Simulation summary

ordered Sb₂S₁.₅Te₁.₅ (Immm, No. 71) (under 8 GPa pressure) was studied in DFT-LDA, where its average volume per atom equals 23 Å3/atom.
Cs1 Cu4 S3 (P4/mmm, No. 123) was studied in r2SCAN meta-GGA, where its average volume per atom equals 19 Å3/atom.